{"formula": "bare Cu(110) substrate", "case": "ordered monolayer of the amine C18H39N (R-NH2 → RNH2*, R = octadecyl), 3.72 molecules per nm², 1 per cell", "xc": "optB88-vdW on rev-vdW-DF2 geometries", "remark": "this kind of calculation missed its lab check; such changes were mostly too negative; noisy by about 0.05 eV; a thicker slab binds a little more weakly", "coating-induced work function change [eV]": -2.25}
{"formula": "uncovered (110) surface of TiO2 with the rutile structure", "case": "ordered monolayer of the sulfonic acid C8H18O3S (R-SO3H → RSO3* + H*, R = octyl, H* on a surface anion), 3.49 molecules per nm², 2 per cell", "xc": "r2SCAN+rVV10 on rev-vdW-DF2 geometries", "remark": "this kind of calculation missed its lab check; sensitive to the slab's thickness; such changes were mostly too negative", "ΔΦ (vacuum level shift, no band bending) [eV]": -0.56}
{"formula": "adsorbate-free wurtzite-structure ZnO(10-10)", "case": "ordered monolayer of the thiol C6HF5S (R-SH → RS* + H*, R = pentafluorophenyl, H* on a surface anion), 2.39 molecules per nm², 2 per cell", "xc": "rev-vdW-DF2", "remark": "this kind of calculation missed its lab check; such changes were mostly too negative", "ΔΦ (vacuum level shift, no band bending) [eV]": 0.26}
{"formula": "unmodified NiAl (110) surface", "case": "ordered monolayer of the carboxylic acid C12H24O2 (R-COOH → RCOO* + ½ H2, R = undecyl), 3.46 molecules per nm², 2 per cell", "xc": "optB88-vdW on rev-vdW-DF2 geometries", "remark": "this kind of calculation missed its lab check; such changes were mostly too negative; noisy by about 0.05 eV", "coating-induced work function change [eV]": -1.57}
{"formula": "bare Ni(111)", "case": "ordered monolayer of the phosphonic acid C11H26NO3P (R-PO(OH)2 → RPO3H* + ½ H2, R = 11-aminoundecyl), 3.21 molecules per nm², 1 per cell", "xc": "r2SCAN+rVV10 on rev-vdW-DF2 geometries", "remark": "this kind of calculation missed its lab check; such changes were mostly too negative", "coating-induced work function change [eV]": -1.46}
{"formula": "bare Ir(111)", "case": "ordered monolayer of the carboxylic acid C12H24O2 (R-COOH → RCOO* + ½ H2, R = undecyl), 5.24 molecules per nm², 1 per cell", "xc": "rev-vdW-DF2", "remark": "this kind of calculation missed its lab check; such changes were mostly too negative", "coating-induced work function change [eV]": -2.31}
{"formula": "bare tetragonal SrTiO3(001), TiO2-ended", "case": "ordered monolayer of the phosphonic acid C8H19O3P (R-PO(OH)2 → RPO3H* + H*, R = octyl, H* on a surface anion), 4.95 molecules per nm², 3 per cell", "xc": "BEEF-vdW on rev-vdW-DF2 geometries", "remark": "this kind of calculation missed its lab check; such changes were mostly too negative; a proton has passed between the heads, so the equation gives their average form", "ΔΦ (vacuum level shift, no band bending) [eV]": -0.65}
{"formula": "bare m-ZrO2(001) surface", "case": "ordered monolayer of the sulfonic acid C12H26O3S (R-SO3H → RSO3* + H*, R = dodecyl, H* on a surface anion), 3.73 molecules per nm², 1 per cell", "xc": "r2SCAN+rVV10 on rev-vdW-DF2 geometries", "remark": "this kind of calculation missed its lab check; such changes were mostly too negative; the surface may rebuild to a lower form", "ΔΦ (vacuum level shift, no band bending) [eV]": -0.95}
{"formula": "bare Al(111)", "case": "ordered monolayer of the phosphonic acid C10H6F17O3P (R-PO(OH)2 → RPO3* + H2, R = 1H,1H,2H,2H-perfluorodecyl), 3.63 molecules per nm², 1 per cell", "xc": "r2SCAN+rVV10 on rev-vdW-DF2 geometries", "remark": "this kind of calculation missed its lab check; such changes were mostly too negative; a thicker slab binds a little more weakly", "coating-induced work function change [eV]": 0.86}
{"formula": "clean alpha-Al2O3 (1-102)", "case": "ordered monolayer of the thiol C12H26S (R-SH → RS* + H*, R = dodecyl, H* on a surface anion), 4.11 molecules per nm², 1 per cell", "xc": "optB88-vdW on rev-vdW-DF2 geometries", "remark": "this kind of calculation missed its lab check; such changes were mostly too negative", "ΔΦ (vacuum level shift, no band bending) [eV]": 0.25}
{"formula": "bare Rh(111)", "case": "ordered monolayer of the thiol C12H23F3S (R-SH → RS* + ½ H2, R = 12,12,12-trifluorododecyl), 3.22 molecules per nm², 1 per cell", "xc": "rev-vdW-DF2", "remark": "this kind of calculation missed its lab check; such changes were mostly too negative", "coating-induced work function change [eV]": -0.27}
{"formula": "uncovered (110) surface of SnO2 with the rutile structure", "case": "ordered monolayer of the sulfonic acid C10H5F17O3S (R-SO3H → RSO3* + H*, R = 1H,1H,2H,2H-perfluorodecyl, H* on a surface anion), 3.11 molecules per nm², 2 per cell", "xc": "rev-vdW-DF2", "remark": "this kind of calculation missed its lab check; sensitive to the slab's thickness; such changes were mostly too negative", "ΔΦ (vacuum level shift, no band bending) [eV]": 0.08}
{"formula": "bare Ta(110) substrate", "case": "ordered monolayer of the alcohol C8H18O (R-OH → RO* + ½ H2, R = octyl), 5.21 molecules per nm², 2 per cell", "xc": "BEEF-vdW on rev-vdW-DF2 geometries", "remark": "this kind of calculation missed its lab check; such changes were mostly too negative", "coating-induced work function change [eV]": -2.59}
{"formula": "bare hex-La2O3(0001)", "case": "ordered monolayer of the amine C10H6F17N (R-NH2 → RNH2*, R = 1H,1H,2H,2H-perfluorodecyl), 2.99 molecules per nm², 2 per cell", "xc": "rev-vdW-DF2", "remark": "this kind of calculation missed its lab check; such changes were mostly too negative", "ΔΦ (vacuum level shift, no band bending) [eV]": -0.23}
{"formula": "bare WC(0001), ending in W", "case": "ordered monolayer of the thiol C12H26S (R-SH → RS* + ½ H2, R = dodecyl), 5.47 molecules per nm², 2 per cell", "xc": "BEEF-vdW on rev-vdW-DF2 geometries", "remark": "this kind of calculation missed its lab check; such changes were mostly too negative", "coating-induced work function change [eV]": -2.38}
{"formula": "bare Ag(111) substrate", "case": "ordered monolayer of the thiol C11H24OS (R-SH → RS* + ½ H2, R = 11-hydroxyundecyl), 3.97 molecules per nm², 2 per cell", "xc": "optB88-vdW on rev-vdW-DF2 geometries", "remark": "this kind of calculation missed its lab check; without the metal adatoms that real thiolates bind; such changes were mostly too negative; noisy by about 0.05 eV", "coating-induced work function change [eV]": -0.34}
{"formula": "bare Pt(111) substrate", "case": "ordered monolayer of the sulfonic acid C6H6O3S (R-SO3H → RSO3* + ½ H2, R = phenyl), 4.28 molecules per nm², 2 per cell", "xc": "r2SCAN+rVV10 on rev-vdW-DF2 geometries", "remark": "this kind of calculation missed its lab check; such changes were mostly too negative; includes a rearrangement of the surface", "coating-induced work function change [eV]": -2.83}
{"formula": "bare Ru(0001) substrate", "case": "ordered monolayer of the phosphonic acid C7H9O3P (R-PO(OH)2 → RPO3H* + ½ H2, R = benzyl), 4.54 molecules per nm², 2 per cell", "xc": "r2SCAN+rVV10 on rev-vdW-DF2 geometries", "remark": "this kind of calculation missed its lab check; such changes were mostly too negative", "coating-induced work function change [eV]": -2.43}
{"formula": "bare W(110) substrate", "case": "ordered monolayer of the thiol C18H38S (R-SH → RS* + ½ H2, R = octadecyl), 4.04 molecules per nm², 2 per cell", "xc": "optB88-vdW on rev-vdW-DF2 geometries", "remark": "this kind of calculation missed its lab check; such changes were mostly too negative; noisy by about 0.05 eV", "coating-induced work function change [eV]": -2.13}
{"formula": "unmodified MgO (100) surface", "case": "ordered monolayer of the carboxylic acid C5H10O2 (R-COOH → RCOO* + H*, R = butyl, H* on a surface anion), 3.79 molecules per nm², 1 per cell", "xc": "r2SCAN+rVV10 on rev-vdW-DF2 geometries", "remark": "this kind of calculation missed its lab check; such changes were mostly too negative", "ΔΦ (vacuum level shift, no band bending) [eV]": 0.98}
{"formula": "bare ZrN(100)", "case": "ordered monolayer of the thiol C18H38S (R-SH → RS* + ½ H2, R = octadecyl), 3.18 molecules per nm², 1 per cell", "xc": "rev-vdW-DF2", "remark": "this kind of calculation missed its lab check; such changes were mostly too negative", "coating-induced work function change [eV]": 0.83}